formula	space group	case	theory	γ$_{surf}$ [J m-2]
(0001) Au$_5$In surface	R32	-	r2SCAN+rVV10	1.0
(120) ordered Hg$_{0.2}$Zn$_{0.8}$S surface	I$\bar{4}$	-	r²SCAN	0.5
KTh2Te2Se	P-3m1	(01-13) surface	r²SCAN	0.5
(100) Na$_3$VO$_4$ surface	P$\bar{1}$	-	r²SCAN	0.4